{"formula": "an NbOI2-type monolayer of NbOBr2", "case": "uniform polarization reversal at fixed lattice, s is the path length over all atoms", "xc": "r2SCAN+rVV10", "remark": "not checked against measurements", "energy relative to the start at s = 0.04 Å [meV per 8-atom cell]": 3.0, "energy relative to the start at s = 0.08 Å [meV per 8-atom cell]": 10.5, "energy relative to the start at s = 0.13 Å [meV per 8-atom cell]": 16.3, "energy relative to the start at s = 0.2 Å [meV per 8-atom cell]": 9.4, "energy relative to the start at s = 0.25 Å [meV per 8-atom cell]": 7.1}